DFT results

compound & space group & theory & remark & total energy minus that of the Pmm2 configuration in which 38% of pairs are unlike [meV/atom] \\
\hline
As8 Ga3 In5 & Pm, no. 6 & WC & doubtful: it includes the strain energy of another functional's geometry & 3.364 \\